Computed values

With TM, we obtain for a (100) slab of Ag$_5$Al$_3$ (C2/m) (d$_{slab}$ = 4.6 Å) (remark: doubtful: it includes the strain energy of another functional's geometry) a specific surface energy of 1.28 J m-2.